First-principles data

Rb$_{2}$GeS$_{3}$ (#12), (100) plane strained biaxially by -1% by PBE0@PBE → calculated band gap 4.0 eV
Sc$_{2}$Bi$_{2}$Se$_{3}$Te$_{3}$ (#8) by HSE03 → calculated band gap 0.7 eV
ReTa$_{4}$S$_{10}$, ultrathin sheet by r2SCAN+SOC → calculated band gap 0.0 eV
In2PAs (P3m1), +3% biaxial strain in the (0001) plane by DFT (r2SCAN) → calculated band gap 0.2 eV